DFT results

Within optPBE-vdW, CaZn (P6_3/mmc, #194) (remark: doubtful: it relaxed to a cell whose proportions differ from the given one's by over 8%) is found to have a density of states within about 0.4 eV of the Fermi energy of 0.772 states/eV per atom.

A two-dimensional (2D) nanosheet of Br2Mn (P6_3mc, #186) (3 layers thick) was studied in rev-vdW-DF2, where its electron affinity (EA) equals 4.77 eV.

Within DFT-r2SCAN, PdNiSb (F-43m) is found to have a cell length a of 5.896 Å.

Within DFT-PBEsol, Al4Co5Ga (P4/mmm, #123) is found to have a minimum optical phonon frequency ω_min at the Γ point (imaginary modes negative) of 101.4 cm-1.

Cd_Tl in BaS2Tl2 (R-3m, #166) (1 out of 14) was studied in rVV10, where its net spin magnetic moment per cell equals 1 μ_B and its highest spin magnetic moment among all atomic sites equals 0.171 μ_B.

Ru_Al in A15 AlV3 (1 out of 8) was studied in DFT-r2SCAN, where its energy of substitution equals -0.72 eV.

Within r2SCAN+rVV10, Mn_Cr in CrGaTa (C2/m, #12) (1 out of 12) is found to have an energy of substitution of -0.07 eV.

Within DFT-HSE06, Ga2Al2P3Sb (C2) is found to have a calculated largest E_g near the Fermi energy of 1.754 eV and a calculated HOMO-LUMO energy gap ΔE_HL of 1.754 eV.

CGe3Sn2 (P3m1, #156) was studied in DFT-PBEsol, where its density of states within about 0.2 eV of the Fermi energy equals 0.133 states/eV per atom, its Voigt–Reuss–Hill shear modulus equals 37.78 GPa, its VRH Young's modulus equals 96.18 GPa, its C11 equals 119.8 GPa, its C12 equals 47.18 GPa and its C13 equals 36.88 GPa.

Within r2SCAN+SOC, a (11-20)-oriented surface of LaLi2NaP2 (P-3m1, #164) (film thickness 10.7 Å) is found to have an ionization energy of 3.91 eV.

Within DFT-r2SCAN, Al_Se⁰ (site 2 of 2) in Al2CaSe4 (Cccm, #66) (28-atom simulation cell, with respect to the elemental phases) is found to have a ΔE_f of 5.02 eV.

Zn_Li in LiSSeTl (I2_12_12_1, #24) (10% Zn doping) was studied in DFT-PBEsol, where its calculated largest E_g near the Fermi energy equals 0.834 eV and its calculated HOMO-LUMO energy gap ΔE_HL equals 0.000 eV.

A (110)-oriented surface of AuMg3Zn2 (P4/mmm, #123) (film thickness 9.3 Å) was studied in DFT-r2SCAN, where its calculated VBM–CBM gap equals 0.00 eV.

Within MS1, a (010)-oriented surface of In2PdZr (Cmcm, #63) (film thickness 10.4 Å) is found to have a work function φ of 3.84 eV.

Within DFT (LDA), a neutral Mg vacancy (site 1 of 2) in Mg2Cd2Zn3O7 (R3m) (42-atom cell, from the pure elements) (remark: doubtful: it includes the strain energy of another functional's geometry) is found to have a ΔE_f of 8.92 eV.

Within TASK, the (010) surface of Ba2Se3 (P-1) (19.6 Å film) is found to have an ionization energy of 3.34 eV.

Within r2SCAN+SOC, a (010)-oriented surface of N6YZr5 (C2/m, #12) (film thickness 14.6 Å) is found to have a calculated VBM–CBM gap of 0.00 eV.

Ni12Sb3V (P4/mmm, #123) was studied in DFT-PBEsol, where its incompressibility equals 202 GPa.

Ge_Sn in RuSn2 (I4/mcm, #140) (25% Ge doping) was studied in DFT-r2SCAN, where its cell length a equals 6.252 Å, its lattice parameter c equals 5.711 Å, its ⟨d_NN⟩ (dopant site, 15-fold coordination) equals 3.171 Å and its relative change in mean atomic volume equals -4.969 %.

A (100)-oriented surface of Fe2Ni5 (C2/m, #12) (film thickness 15.0 Å) was studied in DFT-PBEsol, where its density of states within about 0.2 eV of the Fermi energy equals 1.115 states/eV per atom, its spin polarization near the Fermi level equals -67.56 % and its highest spin magnetic moment among all atomic sites equals 2.722 μ_B.

Within PBEsol+D3(BJ), a (010)-oriented surface of BCuSSe (Cc, #9) (film thickness 14.4 Å) is found to have an electron affinity (EA) of 3.92 eV.

La3Bi2S (P-3m1) was studied in OFR2, where its density of states within about 0.4 eV of the Fermi energy equals 0.372 states/eV per atom.

A neutral H interstitial in Rb2Pt3S4 (Fmmm) (36-atom cell) was studied in DFT-HSE06, where its calculated HOMO-LUMO energy gap ΔE_HL equals 1.125 eV, its net spin magnetic moment per cell equals 1 μ_B and its highest spin magnetic moment among all atomic sites equals 0.315 μ_B.

A neutral Ir vacancy in IrGaO4 (I41md) (24-atom cell, from the pure elements) was studied in r2SCAN+D3(BJ), where its ΔE_f equals 8.54 eV.